Calculated properties

r²SCAN predicts that Pd21Sn2P6 [Fm-3m] has a reflectivity (450 nm) of 43 %, a reflectivity (550 nm) of 53 %, a reflectivity (633 nm) of 59 % and a reflectivity (650 nm) of 58 %.
r²SCAN predicts that CsNaSnF6 [Pbcn] has a DOS effective mass m<sub>d</sub>* of the conduction band of 0.67 mₑ, an effective density of states in the conduction band at 300 K of 1.4e+19 cm⁻³, an energy separation between the two lowest conduction bands of 0.47 eV, a density of states effective mass of holes of 17 mₑ, a valence-band effective DOS at 300 K of 1.7e+21 cm⁻³ and an E(VB) − E(VB−1) of 0.00 eV.
r²SCAN+U predicts that orthorhombic F<sub>8</sub>FeNa<sub>2</sub>Tc [Cmmm] has an energy separation to the next valence band of the same spin of 0.98 eV and an energy distance to the opposite-spin VBM of 1.17 eV.
r²SCAN+U+rVV10 gives KV2Br6 [C2/m] a transport spin polarization of 100 %.